When LaCeBr6 [P-6] is calculated with r2SCAN+U, the convex hull distance ΔE_hull is 0.0 meV/atom and the mass density is 4.98 g/cc.